Simulation summary

At the r2SCAN+rVV10 with HSE06 band edges level, the cubic CdS(110)/monoclinic Ba2ZnO3(010) interface shows a band offset VBM(CdS) − VBM(Ba2ZnO3) of -1.23 eV and a band offset CBM(CdS) − CBM(Ba2ZnO3) of -3.59 eV.

At the r2SCAN+rVV10 with HSE06 band edges level, P4/nmm InBi(102) on Pnna BiNbO4(010) (remark: this method failed a lab check: a barrier's change between two metals on one substrate) shows a Schottky barrier Φn of 1.32 eV and a Schottky barrier Φp of 2.82 eV.

At the r2SCAN+rVV10 level, the monoclinic YTaO4(001)/trigonal SiO2(10-10) interface shows a closest atomic contact across the interface of 1.62 angstrom.

In the lab, AlMnGe (P4/nmm) shows a density of 5.65 g/cm³ (tetragonal). According to DFT-r2SCAN, Cu2Sb-type AlMnGe (P4/nmm, no. 129) has a volumetric mass density of 5.76 g/cm³, an energy above the convex hull of competing phases of 20 meV per atom, a cohesive energy of the solid of 3.76 eV per atom and a N(EF) of 0.31 per eV per atom.

At the r2SCAN+rVV10 level, the cubic SrTiO3(110)/rhombohedral SnSb2Te4(0001) interface shows a separation work of 0.314 J m-2, a closest atomic contact across the interface of 3.21 angstrom and an interface dipole barrier of 0.0432 eV.

At the a dielectric-dependent hybrid + spin-orbit coupling level, Ca0.5Pb0.5HfO3/Ba0.5Ca0.5ZrO3 on Ca0.5Pb0.5HfO3(001) (remark: this method failed a lab check: barrier for electrons) shows a band offset CBM(Ba0.5Ca0.5ZrO3) − CBM(Ca0.5Pb0.5HfO3) of -0.386 eV.

At the r2SCAN+rVV10 level, Fm-3m Pb(111) on Fm-3m SrS(100) shows a closest atomic contact across the interface of 3.07 angstrom and an interface dipole barrier of 0.961 eV.

According to DFT-r2SCAN, Ca on AlP(001) has an interface energy of -1.77 J m-2.